Zn impurity in the Σ17 (410)/[001] symmetrical tilt grain boundary of fcc Cu, substituting for Cu 2.7 Å from the boundary plane, one solute atom per 0.79 nm² by DFT (r2SCAN) (remark: this method missed its lab check) → E_seg relative to a substitutional site in bulk Cu (negative if bound) -0.02 eV
interfacial Cl in the Cu(111)/Ti-TiN(111) coincidence interface (Ti-terminated TiN), substituting on the most open Cu site, one solute atom per 0.66 nm², matched at 4:3 surface cells, rotated by 30°, TiN strained by -2.4% and -2.4% by DFT (r2SCAN) (remark: not checked against measurements; an idealized interface, with no sites tried inside the TiN) → E_seg relative to a substitutional site in bulk Cu (negative if bound) -1.07 eV
In at the Ta-terminated Cu(111)/B1-TaN(111) coincidence interface, one solute atom per 0.72 nm², matched at 13:9 surface cells, rotated by 13.9°, TaN strained by -2.3% and -2.3% by DFT-PBEsol (remark: not checked against measurements; an idealized interface, with no sites tried inside the TaN; the partner has distorted) → segregation energy at the preferred site with respect to the substitutional position in bulk Cu (negative = exothermic) -0.30 eV
Ti segregant at the O-terminated Cu(111)/α-Al2O3(0001) coincidence interface, one solute atom per 0.72 nm², matched at 13:4 surface cells, rotated by 13.9°, Al2O3 strained by -4.2% and -4.2% by RPBE (remark: not checked against measurements; an idealized interface, with no sites tried inside the Al2O3; a lower, rearranged form isn't counted; the host has moments that may be an artifact) → segregation energy at the preferred site with respect to the substitutional position in bulk Cu (negative = exothermic) -5.47 eV